Task: estimate the rev-vdW-DF2 result for the reaction SiH3SiHSiH3* → SiH3SiH* + SiH3* on Mo/Si-terminated tetragonal MoSi2(110) (remark: this method missed its lab check; an adsorbate has partly split).
Answer: activation barrier from the adsorbed reactant 0.45 eV

Q: What does r2SCAN+rVV10 give for CF2 on the hydroxylated (001) facet of monoclinic-phase HfO2 bearing 7.6 bridging OH nm⁻² (adsorbed as the whole molecule, 0.95 per square nanometre) (remark: not checked against measurements; at best metastable, as a reacted form is lower in r2SCAN+rVV10)?
A: The adsorption energy (negative if bound) is -1.53 eV.

Q: What does RPBE at r2SCAN's lattice give for a complex of F replacing O and N replacing O in ZnO (charge 0, Cs symmetry, local vibrational mode: the 3rd highest of 4, in a phonon gap) (remark: its lab check passed, but had no case like this)?
A: The harmonic wavenumber (72-site cell, one k-point) is 284 cm-1.

Q: What does GGA-PBEsol give for D022 Ni3V (space group I4/mmm) (r2SCAN-relaxed structure)?
A: The mean Fermi velocity is 3.53 ×10⁵ m/s.